At the r2SCAN+rVV10 level, As substituting for Te in WMo2S5Te (P3m1) (1 in 7) shows a substitution energy of 0.14 eV.

According to N12, In<sub>Ga</sub> in Fe5 Ga1 (C2/m, No. 12) (on 1 of 4 sublattice sites) (remark: doubtful: it includes the strain energy of another functional's geometry) has a substitution energy of 1.52 eV.

According to DFT-PBEsol, Te<sub>Se</sub> in S3 Se1 Zn4 (P6<sub>3</sub>mc, No. 186) (on 1 of 6 sublattice sites) has a substitution energy of 0.92 eV.

At the vdW-DF-C09 level, Cl substituting for Se (next to 1 Nb and 2 Ti) in a sheet of Nb2TiSe6 (1 in 18) (remark: doubtful: it includes the strain energy of another functional's geometry) shows a substitution energy of -1.54 eV.

At the SOGGA11 level, P substituting for B in Co2B (I4/mcm) (1 in 8) (remark: doubtful: it includes the strain energy of another functional's geometry) shows a substitution energy of -0.12 eV.

According to hybrid DFT (HSE06), Se<sub>P</sub> (next to 1 Al and 3 Ga) in Al1 As5 Ga6 P2 (Cm, No. 8) (on 1 of 6 sublattice sites) (remark: doubtful: it includes the strain energy of another functional's geometry) has a substitution energy of 0.99 eV.

At the vdW-DF3-opt1 level, Bi<sub>Te</sub> (4-fold site) in Sn1 Te5 Tl2 (Fmmm, No. 69) (on 1 of 20 sublattice sites) (remark: doubtful: it includes the strain energy of another functional's geometry) shows a substitution energy of -0.04 eV.

At the DFT-PBEsol level, In substituting for Ga in SrGaSi (P-6m2) (1 in 8) shows a substitution energy of 0.59 eV.

According to DFT-PBEsol, Co<sub>Fe</sub> (site 2 of 4) in Fe8 Nb3 Ta1 (R3m, No. 160) (on 1 of 32 sublattice sites) has a substitution energy of -0.02 eV.

At the vdW-DF3-opt1 level, Y<sub>Ir</sub> in D019 MoIr<sub>3</sub> (on 1 of 18 sublattice sites) (remark: doubtful: it includes the strain energy of another functional's geometry) shows a substitution energy of 1.50 eV.

According to r2SCAN+SOC, Ca<sub>Cu</sub> in auricupride (AuCu<sub>3</sub>) (on 1 of 24 sublattice sites) has a substitution energy of 0.16 eV.

At the hybrid DFT (HSE06) level, P substituting for Te in Y4As3Te (Pmmm) (1 in 4) (remark: doubtful) shows a substitution energy of -0.74 eV.

At the DFT (r2SCAN) level, Ca<sub>Mg</sub> in As4 La2 Mg1 Pd3 (P-4m2, No. 115) (on 1 of 4 sublattice sites) shows a substitution energy of -0.42 eV.

According to hybrid DFT (HSE06), Cr substituting for Fe (next to 2 Co, 4 Fe, 2 Ni and 4 Pt) in Fe6Co3Pt4Ni3 (Cmmm) (1 in 12) (remark: doubtful: it includes the strain energy of another functional's geometry) has a substitution energy of 0.97 eV.

At the DFT-PBEsol level, P<sub>N</sub> in C1 Mn6 N2 (P-31m, No. 162) (on 1 of 6 sublattice sites) shows a substitution energy of 1.96 eV.

At the MACE-MPA-0 (machine-learned potential) level, Cu<sub>Pt</sub> in Ga4 Pt1 Ru2 (I4/mmm, No. 139) (on 1 of 4 sublattice sites) shows a substitution energy of 1.05 eV.